Calculated properties

crystal	space group	case	method	remark	result
bare β-Si3N4(10-10)	-	C atom (in C2H3O2; bonded to 3 H and C) of reacted acetic acid (split into C2H3O2 (on Si) and H (on N)), coverage 0.76 per nm²	r2SCAN on r2SCAN+rVV10 geometries	other products may be lower; less sure, as electrons probably drifted into a level that the hole pulls down	net Bader charge of the core-ionized carbon atom, core-hole charge included -1.11 e; increase in the adsorbate's Bader electron population with the core hole (an overestimate of the charge transfer) 0.23
thermal ALD of CuAl2 on Al/Cu-terminated θ-CuAl2(101) from Cu(hfac)2, then AlCl3, then H2	-	doses: 10 Pa for 2 s then 100 Pa for 10 s then 100 Pa for 10 s, with 5 s purges, hfac: hexafluoroacetylacetonate	a mean-field microkinetic model on RPBE//rev-vdW-DF2 (worse than guessing on published processes)	this model missed its lab check; the precursor already loosens a ligand as it lands; the model has no sink for the precursor's carbon, so any that stays limits growth; saturation is unsure, as dense layers rebuild the surface; no growth of CuAl2, with solid C favoured; that may be false, as this functional puts deposition too far uphill; the amount may depend on the film's assumed reach; not yet steady	net Al atom uptake per ALD cycle at 200 °C -0.011 atoms/nm²; net Cu atom uptake per ALD cycle at 200 °C 0.00 atoms/nm²
cubic C	Fd-3m, cubic	pair made of a substitutional silicon atom and a substitutional aluminum atom, ground-state configuration in each charge state	r²SCAN	the pair may not be bound	lowest eigenvalue of the elastic dipole tensor in charge state -1, with the Fermi level at the VBM (positive for lattice expansion) 49.4 eV; P_2 (principal elastic dipole components ordered P_1 ≤ P_2 ≤ P_3, positive = expansive), q = -1, E_F = E_VBM 58.7 eV; P_max(q = -1, E_F = E_VBM), largest eigenvalue of the elastic dipole tensor (positive = expansion) 58.7 eV
an O vacancy with added F near the interface of Al2O3 on As-terminated GaAs(001)	-	1.8 Å into the amorphous Al2O3 from interface 1, the upper As-terminated (001) face of GaAs against Al2O3	HISS	one site in one model; shallow levels aren't counted; includes a wider rearrangement of the stack; its depth differs with its charge	energetically favoured charge state with E_F at the top of the GaAs valence band 1 e; equilibrium charge state with E_F at the conduction band edge of GaAs -1 e
the gas-phase ion-pair formation e⁻ + B(CH2Ph)Cl2 → B(CH2Ph)Cl⁺ (rearranged) + Cl⁻ + e⁻	-	-	CCSD(T)//ωB97X-D3(BJ)	not checked against measurements	thermodynamic threshold energy at 0 K 7.96 eV
a-InGaZnO4	-	Ga atom (neighbours O at 1.87, 1.88 and 1.90 Å; H at 1.73 Å; nearest metal Ga at 2.91 Å; 1.66 Å from the defect) at an O vacancy holding one H (charge 0; as H on metal; the missing O was bonded to 2 Ga and 1 Zn; nearest metals Ga at 1.7 Å, Ga at 1.8 Å, Zn at 2.0 Å, Zn at 3.8 Å and In at 3.8 Å)	LAK on r2SCAN geometries	a learned potential made the glass; it may ionize in a larger cell; this form is never the stable one in HSE06	s-projected atomic spin population (PAW sphere) 0.004 electrons; on-site p spin magnetisation within the PAW radius 0.020 electrons; d-orbital spin population in the atom's PAW sphere 0.018 electrons
adsorbate-free Ge(001)-(2×1)	-	reaction GeH3SiH3(g) → GeH2SiH3* + H* (dissociative adsorption) at the two atoms of one dimer (bare Ge and bare Ge), 2.56 nm² surface cell	rev-vdW-DF2//r2SCAN+rVV10	r2SCAN+rVV10 missed its lab check on barriers	E_a from the adsorbed state 0.61 eV; apparent activation energy (TS relative to the separated reactants) 0.10 eV; reverse reaction barrier 1.65 eV; overall barrier height, largest energy difference between any state and a later, higher one 0.61 eV
In-Ga-Zn oxide (amorphous, 2:1:3 metal atomic ratio)	-	O atom (of a hydroxyl; neighbours Zn at 2.01 Å (which has 4 O), Zn at 2.02 Å (4 O), Zn at 2.04 Å (4 O); H at 0.979 Å; 0.98 Å from the defect) at interstitial H (charge +1; as a hydroxyl; nearest metals Zn at 2.5 Å, Zn at 2.5 Å, In at 2.7 Å, Zn at 2.7 Å and In at 3.0 Å), broadening = 1 eV, energy calibrated to expt. ZnO peak	r2SCAN with half a core hole	not checked against measurements; a learned potential made the glass	absolute height of the 1st of 2 peaks in the oxygen K-edge absorption spectrum 1.74 Mb; absolute height of the 2nd of 2 peaks in the oxygen K-edge absorption spectrum 0.85 Mb
a free-standing (-201) film of 6 cation layers cut from θ (C2/m) Al2O3	-	indexed on a 11.8 × 2.9 × 5.6 Å cell, 2×1 cell, with 4 H2O taken up on each face per 41 Å² cell	PBEsol on r2SCAN+rVV10 geometries	not checked against measurements	ΔE vs. bulk α phase (R-3c) + free H2O at 0 K -98.9 meV per cation; polymorph energy difference, parent bulk minus α (corundum, R-3c) 94.7 meV per cation
amorphous In-Ga-Zn oxide (In:Ga:Zn = 1:4:1)	-	Ga atom (bonded to 6 O; 2.85 Å from the defect) at interstitial H (charge +1; as a hydroxyl; nearest metals Zn at 2.5 Å, Ga at 2.6 Å, In at 2.6 Å, Ga at 2.8 Å and Ga at 2.8 Å)	r²SCAN	such values missed their lab check; a learned potential made the glass; includes a lasting rearrangement of the glass	quadrupole interaction constant C_Q of the ⁷¹Ga nucleus 16.4 MHz; quadrupolar asymmetry 0.67
monoclinic O2Zr	P21/c, monoclinic	pair made of a niobium dopant on a zirconium site and a lanthanum dopant on a zirconium site, charge -1, spin 1/2, about C1 symmetry, nucleus: O with 3 Zr at 2.08 to 2.35 Å, 1 Nb at 2.25 Å and 1 O at 2.39 Å, 2.25 Å from the atom with the most spin	DD-PBE0 on HSE06 geometries	-	¹⁷O A_iso -0.03 MHz; uniaxial hyperfine constant b of the oxygen-17 nucleus (A∥ = a + 2b) -3.04 MHz; Voronoi atomic spin population ρ 0.028 electrons
bare β-Ga2O3(010)	-	Cl atom (in Cl4Ta; bonded to Ta) of reacted TaCl5 (split into Cl4Ta (on Ga and O) and Cl (on Ga)), coverage 0.73 per nm²	r2SCAN on r2SCAN+rVV10 geometries	the surface is metastable, as it has a lower form; other products may be lower	atoms-in-molecules (AIM) charge on Cl in the ground state -0.56 e; net Bader charge of the core-ionized chlorine atom, core-hole charge included 0.10 e; increase in the adsorbate's Bader electron population with the core hole (an overestimate of the charge transfer) 0.36
amorphous indium-zinc oxide (1:5 In:Zn)	-	O atom (bonded to 1 In and 3 Zn; 3.37 Å from the defect) at interstitial H (charge -1; as a hydroxyl; nearest metals Zn at 2.5 Å, Zn at 2.5 Å, Zn at 2.5 Å, Zn at 2.6 Å and Zn at 3.1 Å)	r²SCAN	such values missed their lab check; a learned potential made the glass; it may ionize in a larger cell; metals trap two of the electrons, and in HSE06 such forms are almost never as stable as charge +1	¹⁷O C_Q -2.66 MHz; quadrupolar asymmetry 0.35
B_Si + H near the HfO2/SiO2/Si0.75Ge0.25(001) interface, Si0.75Ge0.25 pseudomorphically strained to Si	-	0.0 Å into the Si0.75Ge0.25 from interface 1, its upper (001) face against SiO2	r²SCAN	one site in one model; one charge is only metastable; the same calculation in HSE06 missed its lab check	thermodynamic charge-state transition energy (0/-2) from the valence band top of Si0.75Ge0.25 1.36 eV
adsorbate-free Cu(111)	-	surface Cu atom (bonded to 9 Cu, and to Mo of the adsorbate; 0.2 Å below the adsorbate-free surface's top heavy atom) beside the adsorbed product of the step MoCl4* → MoCl3* + Cl* (earlier: MoCl5 dissociates at its bond to Cl), surface concentration Γ = 1.14 nm⁻²	r2SCAN on r2SCAN+rVV10 geometries	the product may have lower forms	atoms-in-molecules (AIM) charge on Cu in the ground state -0.18 e; net Bader charge of the core-ionized copper atom, core-hole charge included 0.31 e
In-Ga-Zn oxide (amorphous, 2:1:1 metal atomic ratio)	-	Zn atom (bonded to 5 O and 1 H; to 5 O without the defect; 2.12 Å from the defect) at an O vacancy with one H 2.1 Å away (charge -1; as H on metal; the missing O was bonded to 2 Ga and 1 Zn; the metals nearest to the vacant site are Ga at 1.6 Å, Zn at 1.9 Å, Ga at 1.9 Å, Ga at 2.7 Å and Zn at 3.4 Å)	HSE06 on r2SCAN geometries	such values missed their lab check; a learned potential made the glass; it may ionize in a larger cell; metals trap two of the electrons, and in HSE06 such forms are almost never as stable as charge +1	nuclear quadrupole coupling constant C_Q of ⁶⁷Zn 14.4 MHz
c-BN	-	pair made of a magnesium dopant on a boron site and a carbon dopant on a nitrogen site, charge -1, C3v symmetry, atom: the defect's C, with 3 B and 1 Mg as neighbours	r²SCAN	-	highest local vibrational mode (LVM) frequency with only this atom allowed to move 1005 cm^-1; Einstein-oscillator wavenumber ν̃_E for one atom vibrating along its second-stiffest axis in an otherwise rigid lattice 992 cm^-1; Einstein wavenumber along the softest principal axis (all other atoms fixed) 942 cm^-1
amorphous indium-zinc oxide (1:1 In:Zn)	-	In atom (bonded to 6 O; 3.30 Å from the defect) at an O vacancy holding two H (charge +2; as one H on metal and a hydroxyl; the missing O was bonded to 3 In; nearest metals In at 1.9 Å, In at 2.3 Å, In at 2.7 Å, Zn at 3.3 Å and Zn at 3.4 Å)	LAK on r2SCAN geometries	such values missed their lab check, which had only other elements; a learned potential made the glass; includes a lasting rearrangement of the glass	¹¹⁵In C_Q 109 MHz
hydroxylated α-cristobalite SiO2(101) (single silanols, 4.9 OH/nm²)	-	W atom (in C5O5W; bonded to 5 C, and to O of the surface) of the adsorbed product of the step W(CO)6 → W(CO)5* + CO, surface concentration Γ = 0.61 nm⁻²	HSE06 ΔSCF on r2SCAN+rVV10 geometries	its lab check passed, but had no case like this; its calibration, in a metal, may not carry over; the product may have lower forms; less sure for a transition metal in a compound	W 4f7/2 BE (vs. E_vac of the adsorbate-free surface, one-point calibration to experiment) 36.89 eV
aqueous cleavage of the Ti-N bond of Ti(OOH)(OH)2-NHTi(OH)3 (a cluster model of titanium nitride in peroxide) by HO2⁻ (keeping its O-O bond)	-	3 additional explicit H₂O, etchant at 1 mol L⁻¹, path starting with binding of the new group at the metal center	LC-ωPBE-D3(BJ)/SMD//B3LYP-D4	this method missed its lab check; the metal has fewer neighbors than in many solids, so may react far more easily than its film; the metal may hold too few waters; ωB97M-V's barriers on metals are below measured ones; forms with a further bridge, which can be much lower, were left out	effective activation Gibbs energy at 25 °C (maximum rise above the lowest preceding minimum, reactants included) 47.3 kJ mol⁻¹; log10 of the Eyring rate constant per bond (s⁻¹) at 25 °C and 1 M etchant 4.5
Ir	Fm-3m	Rh on Ir's site	r²SCAN	-	QTAIM atomic charge q(Rh) 0.13 e; magnetic moment on the Rh atom 0 Bohr magnetons; shortest Rh-Ir interatomic distance 2.72 angstrom
H_i defect in amorphous In-Ga-Zn oxide, cation ratio In:Ga:Zn = 1:1:4	-	156-atom supercell, sample 4	HSE06 + transition-state theory with r2SCAN prefactors	a learned potential made the glass; the activation energy is too high, to judge by measurements	log10 D (cm²/s) at 100 °C, q = +1 -14.2; log10 D (cm²/s) at 200 °C, q = +1 -11.6; log10 D (cm²/s) at 300 °C, q = +1 -10.0
reaction Al(Me-amd)I2* → Al(Me-amd)I* + I* on Al/Cu-terminated η2-CuAl(001) (axes b < c < a)	-	Me-amd: N,N'-dimethylacetamidinate	rev-vdW-DF2	-	stretched Al-I bond length in the TS geometry (bond breaking) 3.64 angstrom; ν_imag of the transition state (magnitude, slab frozen) 17 cm^-1; net Bader charge of the adsorbate at the transition state -1.69 e; change in forward activation energy on including zero-point energy 0.00 eV
cubic IrAl intermetallic	Pm-3m, cubic	vacancy-assisted lithium migration, occupying the Al lattice site, associated with a missing Al atom	PBEsol on r2SCAN geometries	not checked against measurements; may not be converged with the cell's size	vacancy–solute binding energy, positive for attraction -0.30 eV
peracetic-acid-mediated oxidation of the Si-Si bond of SiF3-Si(GeH3)3 (cluster model for SiGe) in water	-	3 additional explicit water molecules, 1 M etchant, stepwise oxidation	ωB97M-V/C-PCM//B3LYP-D4	this method missed its lab check	Gibbs energy change ΔG for forming the prereaction complex from the separated reactants at 25 °C 32.7 kJ mol⁻¹; Gibbs energy of activation for TS1 measured from the separated reactants (Si-O formation and H transfer, 25 °C) 45.8 kJ mol⁻¹; ΔG_IM relative to the sum of the isolated reactants (adduct intermediate, T = 25 °C) 52.5 kJ mol⁻¹; Gibbs free energy of TS2 (Si–O formation, Si–Si and O–O cleavage, H transfer) relative to the separated reactants at 25 °C 53.8 kJ mol⁻¹; ΔG(separated reactants → product complex) at 25 °C -480.7 kJ mol⁻¹
amorphous In-Ga-Zn oxide (In:Ga:Zn = 3:2:1)	-	Zn atom (neighbours O at 2.00, 2.05, 2.06 and 2.09 Å; H at 1.70 Å; nearest metal Ga at 3.07 Å; 1.7 Å from the defect) at interstitial H (charge -1; as H on metal; nearest metals Zn at 1.7 Å, Zn at 1.8 Å, Ga at 3.1 Å, Zn at 3.1 Å and Ga at 3.2 Å)	LAK on r2SCAN geometries	such values missed their lab check; a learned potential made the glass; usually not the lowest form at this charge	nuclear quadrupole coupling constant C_Q of ⁶⁷Zn 18.0 MHz; quadrupolar asymmetry 0.53
In-Ga-Zn oxide (amorphous, 2:3:1 metal atomic ratio)	-	O atom (bonded to 1 In and 2 Ga; 2.88 Å from the defect) at an O vacancy holding two H (charge +2; as one H on metal and a hydroxyl; the missing O was bonded to 1 In and 2 Ga; nearest metals Ga at 1.9 Å, In at 2.1 Å, Ga at 2.5 Å, In at 3.1 Å and Ga at 3.5 Å)	HSE06 on r2SCAN geometries	such values missed their lab check; a learned potential made the glass	¹⁷O C_Q 4.40 MHz
reaction NiCpN* → NiN* + (Cp)* on Al-terminated Ni2Al3(10-11)	-	-	r2SCAN+rVV10//rev-vdW-DF2	this method puts whole depositions too far uphill	reaction energy at infinite separation of the adsorbed species 0.88 eV
zinc-blende SiGe	F-43m	interstitial Mn, an ordered alloy, charge +1, spin 2, about C3v symmetry, nucleus: Ge with 4 Si at 2.39 to 2.47 Å and 1 Mn at 2.83 Å, 2.83 Å from the atom with the most spin, mean of 3 alike	r2SCAN on HSE06 geometries	-	Voronoi atomic spin population ρ -0.012 electrons
unsupported 6-cation-layer (001) slab cleaved from ferroelectric o-ZrO2 (Pca21)	-	c as the polar axis, (1×2) cell, adsorbates: 2 OH⁻ (positive face) and 2 H⁺ (negative face), defects per 53 Å² cell: 2 Lu_Zr and 1 V_O, dopant site: outermost cation layer at the positive polar face	r2SCAN+rVV10	not checked against measurements	average change in bond vectors upon doping, cation layer 1 counted from the polarization-positive face 0.97 angstrom; average change in bond vectors upon doping, cation layer 2 counted from the polarization-positive face 0.28 angstrom; average change in bond vectors upon doping, cation layer 3 counted from the polarization-positive face 0.09 angstrom; average change in bond vectors upon doping, cation layer 4 counted from the polarization-positive face 0.03 angstrom; average change in bond vectors upon doping, cation layer 5 counted from the polarization-positive face 0.02 angstrom; average change in bond vectors upon doping, cation layer 6 counted from the polarization-positive face 0.01 angstrom
adsorbate-free Ru(0001)	-	band of the antisymmetric Ti-Cl stretch of Cl bonded to Ru and Ti (one mode per cell) at the reacting site after the step TiCl3* → TiCl2* + Cl* (earlier: TiCl4 dissociates at its bond to Cl), cell area 1.0 nm²	r2SCAN+rVV10	the product may have lower forms	average interatomic distance in the bonds that stretch 2.329 angstrom; axial component of the bond's Cartesian interatomic force constant 7.3 eV/Å²
trigonal tungsten carbide (W2C)	P-31m, trigonal	tantalum interstitial	RPBE on r2SCAN geometries	not checked against measurements; it pushes an atom of W off its site	dissolution energy of Ta, referenced to bulk Ta 5.32 eV